According to HSE, the (112̄0) facet of Bi2 La1 Y1 (space group No. 166) (slab thickness = 9.1 Å) has an electron affinity of 3.65 eV.
According to GGA-PBEsol, the (1 0 0) facet of I1 O2 Pb1 Sb1 (space group No. 63) (slab thickness = 8.6 Å) has an electron affinity of 4.51 eV.
At the DFT-LDA level, the (1 0 0) facet of O4 Ti1 Zr1 (space group No. 113) (slab thickness = 7.1 Å) shows an electron affinity of 5.20 eV.
At the rMS-RPBEl level, the (010) surface of Ag2SnSSe2 (space group Cmc21) (7.2 Å film) shows an electron affinity of 4.35 eV.